We ran HSE06 on r2SCAN geometries on an O atom (of a hydroxyl; neighbours Ga at 1.88 Å (which has 4 O), Zn at 2.05 Å (5 O), Zn at 2.24 Å (5 O); H at 1.010 Å; 1.01 Å from the defect) at interstitial H (charge +1; as a hydroxyl; nearest metals Zn at 2.3 Å, Ga at 2.4 Å, Ga at 2.7 Å, Zn at 2.8 Å and Zn at 3.2 Å) in a-In–Ga–Zn–O with cation ratio In:Ga:Zn = 1:1:4 (remark: such values missed their lab check; a learned potential made the glass; includes a lasting rearrangement of the glass; the sign means little, as η is near 1) and found that its ¹⁷O quadrupole coupling constant (C_Q) is -4.55 MHz and its EFG asymmetry parameter η is 0.93.
When SiH4 adsorbed on bare CoSi2(111), ending in a Si-Co-Si trilayer (coverage 0.91 per nm², reacted: split into SiH3 (on Co) and H (on Co and Si), 1 Si-H bond opened) is calculated with vdW-DF2 (remark: not checked against measurements; other products may be lower), the ΔE_ads, reactive, from the gas phase (exothermic < 0) is -0.47 eV.
When B2 ZrOs is calculated with RPBE + Boltzmann transport with electron-phonon scattering (remark: the same calculation in r2SCAN missed its lab check on Hall coefficients for a constant mean free path), the ordinary low-field Hall coefficient RH at 295 K (negative for electrons) is 12.0 ×10⁻¹⁰ m³/C and the Hall mobility limited by electron-phonon scattering at T = 295 K is 270 cm2/V·s.
When an O atom (in Cl3MoO; bonded to Mo) of reacted MoOCl4 (split into Cl3MoO (on Mo and O) and Cl (on Mo)) on Mo(110), with half a layer of O in threefold hollows (2×1) (coverage 0.89 per nm²) is calculated with r2SCAN ΔSCF on r2SCAN+rVV10 geometries (remark: not checked against measurements; other products may be lower), the O 1s BE shift (after adding the work function of the surface without adsorbates, reference: O attached to Mo in MoOCl4 vapor) is -3.61 eV, the initial-state O 1s chemical shift referenced to Mo-bonded O in the free MoOCl4 molecule, after adding the surface's pre-adsorption work function is -1.19 eV and the final-state contribution to the O 1s core-level shift relative to O bonded to Mo in gas-phase MoOCl4, with the work function of the adsorbate-free surface added is -2.42 eV.
We ran optB88-vdW//rev-vdW-DF2 on the elementary step CH3O* + * → HCHO* + H* on Rh(111) (remark: the same calculation in rev-vdW-DF2 missed its lab check) and found that its forward barrier Ea,fwd, referenced to the adsorbed reactant is 0.67 eV.
We ran HSE06 on r2SCAN geometries on a Zn atom (bonded to 4 O; 3.93 Å from the defect) at an O vacancy (charge 0; the missing O was bonded to 1 Ga and 2 Zn; nearest metals Ga at 1.6 Å, Zn at 1.7 Å, Zn at 2.1 Å, Zn at 2.9 Å and Ga at 3.0 Å) in low-density amorphous InGaZnO4 (5.24 g/cm³) (remark: such values missed their lab check; a learned potential made the glass; includes a lasting rearrangement of the glass) and found that its nuclear quadrupole coupling constant C_Q of ⁶⁷Zn is 22.2 MHz.
When gaseous WHF3⁻ (doublet, anion of: trifluorohydridotungsten) is calculated with ωB97X-D3(BJ) (remark: a ground state's spin is unsure), the lowest Hirshfeld spin population on a single F atom is 0.00 and the highest fluorine atomic spin population (Hirshfeld) is 0.06.
We ran TASK on H interstitial defect in the vicinity of the monoclinic HfO2(001)/a-SiO2 interface (5.6 Å into the monoclinic HfO2 from interface 2, bonded to 1 O at charge +1, bonded to 3 Hf at charge -1) (remark: one site in one model; a metastable level in HSE06; the H stays a proton, with its electrons on the stack's own atoms; the same calculation in HSE06 missed its lab check) and found that its height of the +1/0 charge-state transition level above the valence band maximum of monoclinic HfO2 is 5.17 eV.
When a rutile TiO2 supercell of 8 formula units containing 1 oxygen vacancy and 2 N substituting for O (lowest arrangement found, stress-free, space group Imm2, the ideal rutile cell's axes a ≤ b) is calculated with r2SCAN+rVV10 (remark: not checked against measurements; undoped rutile TiO2 comes out much too soft; includes local shifts around the defects), the mean Ti polar displacement ⟨ua⟩ is 0.023 Å, the b component of the average Ti polar displacement is 0.023 Å, the mean Ti polar displacement ⟨uc⟩ is 0.000 Å and the polarization estimated from nominal ionic charges is 7.8 μC/cm2.
When the gas-phase dissociative electron attachment e⁻ + InMe2(tBu) → InMe(tBu)⁻ + CH3 is calculated with B2GP-PLYP-D3(BJ)//ωB97X-D3(BJ) (remark: not checked against measurements), the minimum energy thermochemically required for the reaction at 0 K is 1.21 eV.
When the reaction CHCHCHCHC* + O* → CCHCHCHC* + OH* on the Ir(211) surface is calculated with harmonic transition-state theory on r2SCAN+rVV10//rev-vdW-DF2 (remark: the same calculation in rev-vdW-DF2 missed its lab check on barriers; the barrier may be far too high, as the path may not begin at the reactant's lowest pose), the log₁₀(k1/s⁻¹), forward step, per site with θ = 1 for each adsorbed reactant, T = 200 °C is -0.5, the log₁₀(k1/s⁻¹), forward step, per site with θ = 1 for each adsorbed reactant, T = 300 °C is 1.9, the log₁₀(k1/s⁻¹), forward step, per site with θ = 1 for each adsorbed reactant, T = 400 °C is 3.6 and the 300 °C reverse rate constant per site at unit coverages, log10(k/s⁻¹) is 1.3.
We ran transition-state theory on HSE06-D3(BJ)//r2SCAN+rVV10 on the reaction O-H* + MoCp2H2 → O-MoH2(C5H5)* + CpH (MoCp2H2 = bis(cyclopentadienyl)dihydridomolybdenum) on hydroxylated m-ZrO2(-111), bridging OH coverage 4.5 nm⁻² (1.33 nm² cell, gas at 10 Pa) (remark: r2SCAN+rVV10 missed its lab check on sticking probabilities; includes a rearrangement of the surface) and found that its log₁₀ of the net reaction rate per surface site (s⁻¹) at 150 °C, side reactions ignored is -5.0, its log₁₀ of the net reaction rate per surface site (s⁻¹) at 250 °C, side reactions ignored is -3.9, its log₁₀ of the net reaction rate per surface site (s⁻¹) at 350 °C, side reactions ignored is -3.4 and its log₁₀ of the net reaction rate per surface site (s⁻¹) at 450 °C, side reactions ignored is -3.0.
We ran r2SCAN+rVV10 on AlMe3 adsorbed on bare Cu2O(111) (coverage 0.81 per nm², reacted: split into AlCH3 (on O), CH3 (on O) and CuCH3O (with CuO from the surface, unbound), 2 Al-C bonds opened) (remark: not checked against measurements; counts from the monomer, though the vapour can be largely dimers; other products may be lower) and found that its ΔE_ads, reactive, from the gas phase (exothermic < 0) is -4.03 eV.
When an In atom (bonded to 5 O; 3.05 Å from the defect) at interstitial H (charge -1; as H on metal; nearest metals Zn at 1.6 Å, In at 2.1 Å, In at 3.1 Å, In at 3.6 Å and Zn at 3.6 Å) in amorphous In-Zn oxide (In:Zn = 2:1) is calculated with LAK on r2SCAN geometries (remark: such values missed their lab check, which had only other elements; a learned potential made the glass; usually not the lowest form at this charge), the ¹¹⁵In NQCC (C_Q) is 243 MHz.
When B2 Nb1 Ni1 (Pnma) (r2SCAN structure, axes b < a < c) is calculated with r2SCAN + spin-orbit coupling, the Fermi velocity averaged over the Fermi surface is 3.90 ×10⁵ m/s.
When one N2 molecule in AlN (amorphous) (at one cell's lowest site, centred 1.93 Å from the nearest atom of the undisturbed glass, closest contact N to Al 2.11 Å) is calculated with r2SCAN on r2SCAN+rVV10 geometries (remark: not checked against measurements; a learned potential made the glass; bonds of the glass change; for the intact gas, which may also react with the glass; the gas is partly an ion, which semilocal DFT favours), the energy of solution from the gas phase (negative if energetically favourable) is 2.12 eV.
We ran PBE0-D3(BJ) on the gas-phase reaction GeMe4 + HF → GeMe3F + CH4 and found that its absolute wavenumber of the transition state's imaginary normal mode is 855 cm⁻¹, its d(F-H) of the breaking bond in the transition state is 1.271 Å, its d(Ge-C) of the breaking bond in the transition state is 2.336 Å, its d(C-H) of the forming bond in the transition state is 1.276 Å and its d(Ge-F) of the forming bond in the transition state is 2.199 Å.
When fcc Cu(111) slab with one H adsorbate atom per surface supercell (89 Å² surface cell) is calculated with r2SCAN, the mean Cu-H nearest-neighbour distance for bonds between added atoms and the substrate is 1.73 Å.
We ran r2SCAN molecular dynamics on one impact of a neutral 25 eV Ar atom on bare (100) face of Si0.5Ge0.5 reconstructed into a p(2×2) pattern of tilted dimers (incident along the normal, on a line that passes 0.68 Å from Ge 4.4 Å below the top and 1.25 Å from Si 5.8 Å below the top, slab at 0 K, depths below the host's highest atom, negative above it) (remark: the slab is thin for this impact; one trajectory, not a mean) and found that its projectile depth after 1.2 fs is -2.12 Å, its projectile depth after 7.1 fs is -1.47 Å, its projectile depth after 13 fs is -0.82 Å, its projectile depth after 19 fs is -0.17 Å, its projectile depth after 25.1 fs is 0.48 Å and its projectile depth after 31.5 fs is 1.12 Å.
When atomic iodine adsorbed as a layer on Al/Rh-terminated RhAl(110) (1.01 nm² cell) is calculated with r2SCAN+rVV10//rev-vdW-DF2 (remark: not checked against measurements; at best metastable in rev-vdW-DF2), the integral formation energy per adsorbate at 8.9 nm⁻², referred to gaseous I2 is -1.16 eV.
When one Na atom on free-standing monolayer h-BN with a 21.8° tilt boundary of pentagons and heptagons, with B-B bonds is calculated with rev-vdW-DF2 on r2SCAN+rVV10 geometries (remark: not checked against measurements), the penetration barrier from above, relative to the landing site is 6.00 eV and the energy barrier for penetration through the sheet from below, measured from the landing site is 5.83 eV.
When Be on C's site in 4H-SiC (P63mc) (4H polytype, quasi-cubic (k) C site, charge +4, Be relaxed off the site, like an interstitial beside a vacancy) is calculated with r2SCAN, the interatomic distance from Be to each of its 3 nearest C among the neighbours of Be and of its original site is 1.83 Å, the k_stretch(Be–C) for the 3 nearest C neighbouring Be or its starting site is 4.6 eV/Å², the interatomic distance from Be to each of its 3 nearest Si among the neighbours of Be and of its original site is 2.32 Å, the k_stretch(Be–Si) for the 3 nearest Si neighbouring Be or its starting site is 4.8 eV/Å², the distance r(Be–Si) to the 4th–5th closest Si (counting the neighbours of Be and those of its starting position) is 2.32 Å and the stretching constant k(Be–Si) for the 4th–5th nearest Si among atoms neighboring Be or its starting site is 3.7 eV/Å².
We ran r2SCAN ΔSCF on a Sb-for-Ga substitution in As1 Ga1 (charge +2, atom: As with 3 Ga at 2.50 Å and 1 Sb at 2.62 Å, 2.6 Å from the defect) (remark: such values missed their lab check; one k-point can split like atoms by about 0.3 eV) and found that its As 3d binding energy shift with respect to the pristine bulk is 1.00 eV, its initial-state As 3d binding-energy shift with respect to the pristine crystal is 1.12 eV and its final-state contribution to the As 3d core-level shift relative to the perfect crystal is -0.12 eV.
When F on O's site next to Ga on In's site in bixbyite In2O3 (Ia-3) (charge +1, on the In site with 6 O at 2.13 to 2.23 Å, atom: Ga with 5 O at 1.90 to 2.09 Å, part of the defect) is calculated with PBEsol ΔSCF on r2SCAN geometries (remark: such values missed their lab check, which had only other elements), the Ga 2p BE shift referenced to the gallium-on-indium defect with charge 0 is 0.55 eV.